Simulation summary

Within r²SCAN, AgFeGeO₄ [P6₂22] is found to have a largest spin moment on one atom of 4.050 μB.

Within r²SCAN, CoTeO₃F [P2₁/c] is found to have a largest spin moment on one atom of 3.050 μB.

Fe₂IrNi [P4/mmm] was studied in GGA-PBE, where its largest spin moment on one atom equals 3.055 μB.

Within r²SCAN, La₄V₆O₁₉ [C2] is found to have a largest spin moment on one atom of 0.880 μB.

Within PBE+U, CaCrB₃O₇ [Cmme] is found to have a largest spin moment on one atom of 2.950 μB.

KMnFeF₆ [C2/c] was studied in r²SCAN, where its largest spin moment on one atom equals 4.570 μB.

Within PBE+U, Li₆Mn₂O₇ [C2/m] is found to have a largest spin moment on one atom of 3.050 μB.

Within GGA-PBE, Sc₂Co₂N₃Cl₃ [P6̄m2] (remark: not the ground state; doubtful) is found to have a largest spin moment on one atom of 1.955 μB.